Crystal	Case	Functional	Remark	Result
adsorbate-free Mo(110) surface	ordered monolayer of the thiol C12H23F3S (R-SH → RS* + ½ H2, R = 12,12,12-trifluorododecyl), 4.77 × 10¹⁴ molecules/cm², 1 per cell	optB88-vdW on rev-vdW-DF2 geometries	this kind of calculation missed its lab check; such changes were mostly too negative; noisy by about 0.05 eV	WF shift vs. uncoated substrate -0.75 eV
(101) face of α-cristobalite (SiO<sub>2</sub>) bearing 4.9 single silanol groups per square nanometre	ordered monolayer of the silanetriol C11H26O3Si (O-H* + R-Si(OH)3 → O-Si(OH)2R* + H2O, R = undecyl), 2.45 × 10¹⁴ molecules/cm², 1 per cell	BEEF-vdW on rev-vdW-DF2 geometries	this kind of calculation missed its lab check; such changes were mostly too negative; the silanes aren't cross-linked	Φ<sub>coated</sub> − Φ<sub>uncoated</sub> (step in E<sub>vac</sub> at zero band bending) -0.03 eV
bare monoclinic HfO2(001)	ordered monolayer of the thiol C12H10S (R-SH → RS* + H*, R = biphenyl-4-yl, H* on a surface anion), 2.53 molecules per nm², 2 per cell	BEEF-vdW on rev-vdW-DF2 geometries	this kind of calculation missed its lab check; such changes were mostly too negative; includes a rearrangement of the surface	Φ<sub>coated</sub> − Φ<sub>uncoated</sub> (step in E<sub>vac</sub> at zero band bending) -0.48 eV
bare α-Al2O3(0001)	ordered monolayer of the phosphonic acid C2H7O3P (R-PO(OH)2 → RPO3H* + H*, R = ethyl, H* on a surface anion), 2.56 molecules per nm², 1 per cell	r2SCAN+rVV10 on rev-vdW-DF2 geometries	this kind of calculation missed its lab check; such changes were mostly too negative; protons moved, so the layer isn't quite the equation's product; includes a rearrangement of the surface	Φ<sub>coated</sub> − Φ<sub>uncoated</sub> (step in E<sub>vac</sub> at zero band bending) -0.39 eV
bare Cu(100)	ordered monolayer of the alkyne C20H38 (R-C≡CH → RCC* + ½ H2, R = octadecyl), 3.94 molecules per nm², 1 per cell	optB88-vdW on rev-vdW-DF2 geometries	this kind of calculation missed its lab check; such changes were mostly too negative; noisy by about 0.05 eV	WF shift vs. uncoated substrate -1.58 eV
bare TiN(100)	ordered monolayer of the phosphonic acid C10H6F17O3P (R-PO(OH)2 → RPO3* + H2, R = 1H,1H,2H,2H-perfluorodecyl), 3.2 molecules per nm², 2 per cell	optB88-vdW on rev-vdW-DF2 geometries	this kind of calculation missed its lab check; such changes were mostly too negative; noisy by about 0.05 eV	WF shift vs. uncoated substrate 2.80 eV
β-Si3N4(0001) with 6.0 OH and 6.0 NH per nm²	ordered monolayer of the silanetriol C6H8O3Si (O-H* + R-Si(OH)3 → O-Si(OH)2R* + H2O, R = phenyl), 2 molecules per nm², 1 per cell	optB88-vdW on rev-vdW-DF2 geometries	this kind of calculation missed its lab check; such changes were mostly too negative; the silanes aren't cross-linked	Φ<sub>coated</sub> − Φ<sub>uncoated</sub> (step in E<sub>vac</sub> at zero band bending) -2.02 eV
adsorbate-free W(110) surface	ordered monolayer of the alkyne C8H6 (R-C≡CH → RCC* + ½ H2, R = phenyl), 3.54 × 10¹⁴ molecules/cm², 1 per cell	rev-vdW-DF2	this kind of calculation missed its lab check; such changes were mostly too negative	WF shift vs. uncoated substrate -0.97 eV
adsorbate-free Ir(111) surface	ordered monolayer of the thiol C4H10S (R-SH → RS* + ½ H2, R = butyl), 4.49 × 10¹⁴ molecules/cm², 2 per cell	r2SCAN+rVV10 on rev-vdW-DF2 geometries	this kind of calculation missed its lab check; such changes were mostly too negative	WF shift vs. uncoated substrate -2.09 eV
bare anatase TiO2(101)	ordered monolayer of the carboxylic acid C12H24O2 (R-COOH → RCOO* + H*, R = undecyl, H* on a surface anion), 2.58 molecules per nm², 1 per cell	rev-vdW-DF2	this kind of calculation missed its lab check; such changes were mostly too negative	Φ<sub>coated</sub> − Φ<sub>uncoated</sub> (step in E<sub>vac</sub> at zero band bending) -1.42 eV
adsorbate-free Ru(0001) surface	ordered monolayer of the thiol C11H24OS (R-SH → RS* + ½ H2, R = 11-hydroxyundecyl), 3.97 × 10¹⁴ molecules/cm², 1 per cell	BEEF-vdW on rev-vdW-DF2 geometries	this kind of calculation missed its lab check; such changes were mostly too negative	WF shift vs. uncoated substrate -2.72 eV
adsorbate-free Au(111) surface	ordered monolayer of the thiol C11H25NS (R-SH → RS* + ½ H2, R = 11-aminoundecyl), 3.92 × 10¹⁴ molecules/cm², 2 per cell	optB88-vdW on rev-vdW-DF2 geometries	this kind of calculation missed its lab check; without the metal adatoms that real thiolates bind; such changes were mostly too negative; noisy by about 0.05 eV; without the herringbone reconstruction	WF shift vs. uncoated substrate -1.12 eV
pristine Cu<sub>2</sub>O(111)	ordered monolayer of the thiol C12H23F3S (R-SH → RS* + H*, R = 12,12,12-trifluorododecyl, H* on a surface anion), 2.15 × 10¹⁴ molecules/cm², 2 per cell	r2SCAN+rVV10 on rev-vdW-DF2 geometries	this kind of calculation missed its lab check; such changes were mostly too negative; a non-stoichiometric surface may be more stable; includes a rearrangement of the surface	Φ<sub>coated</sub> − Φ<sub>uncoated</sub> (step in E<sub>vac</sub> at zero band bending) -0.42 eV
bare wurtzite ZnO(10-10)	ordered monolayer of the phosphonic acid C4H11O3P (R-PO(OH)2 → RPO3H* + H*, R = butyl, H* on a surface anion), 3.98 × 10¹⁴ molecules/cm², 2 per cell	r2SCAN+rVV10 on rev-vdW-DF2 geometries	this kind of calculation missed its lab check; such changes were mostly too negative; a proton has passed between the heads, so the equation gives their average form	Φ<sub>coated</sub> − Φ<sub>uncoated</sub> (step in E<sub>vac</sub> at zero band bending) -0.19 eV
(-111) face of bare monoclinic ZrO<sub>2</sub>	ordered monolayer of the thiol C8H18S (R-SH → RS* + H*, R = octyl, H* on a surface anion), 2.25 × 10¹⁴ molecules/cm², 1 per cell	r2SCAN+rVV10 on rev-vdW-DF2 geometries	this kind of calculation missed its lab check; such changes were mostly too negative	Φ<sub>coated</sub> − Φ<sub>uncoated</sub> (step in E<sub>vac</sub> at zero band bending) -0.72 eV
(001) face of bare monoclinic WO<sub>3</sub>	ordered monolayer of the amine C6H7N (R-NH2 → RNH2*, R = phenyl), 3.69 × 10¹⁴ molecules/cm², 2 per cell	rev-vdW-DF2	this kind of calculation missed its lab check; such changes were mostly too negative	Φ<sub>coated</sub> − Φ<sub>uncoated</sub> (step in E<sub>vac</sub> at zero band bending) -1.70 eV